GGA-PBEsol gives the (010) surface of In4GaTe3Se2 [R3m] (4.2 Å film) a surface energy of 0.23 J/m².
r2SCAN+SOC predicts that the PtAg$_3$Zn$_4$ (110) surface [P4/mmm, tetragonal] (10.2 Å slab) (remark: doubtful: it includes the strain energy of another functional's geometry) has a surface energy of 1.19 J/m².
PET-OMat-S (machine-learned potential) predicts that CoAlGe [P4/nmm] has a bulk modulus B$_0$ of 120 GPa.
r2SCAN+D3(BJ) gives a neutral vacancy on the Se sublattice (site 6 of 6) in BiSb$_5$Se$_6$Te$_3$ [P1, triclinic] (30-atom simulation cell) an average outward relaxation of the first-neighbor shell around the defect of -0.069 Å and a greatest distance moved by any host atom of 0.288 Å.
WC predicts that a neutral S-on-Ni antisite (site 1 of 2) in Ni2GaS3 [Cc] (36-atom cell) has a DOS near E$_F$ (about ±0.4 eV) of 0.698 states/eV per atom.
r²SCAN gives Pt substituting for Nb (12-fold site) in Nb5Se4 [I4/m] (6.67% Pt) a length of lattice vector a of 10.00 Å, a unit-cell parameter c of 3.386 Å, an avg. dopant–NN distance (12 neighbors) of 2.908 Å and a volume change per atom of -0.744 %.
PBE0 gives Nb substituting for Bi (site 1 of 2) in BiTaO4 [P-1] (1 in 4) (remark: doubtful: differences from other cells or methods may come from unequal k-meshes, smearings or other settings) a maximum spin magnetic moment on a single atom of 1.177 μB.
MACE-MPA-0 (machine-learned potential) gives a neutral vacancy on the Ga sublattice (site 2 of 3) in InGa$_3$Al$_2$Sb$_6$ [C2, monoclinic] (relative to the pure elements, supercell of 36 atoms) an E$_f$ of 1.42 eV.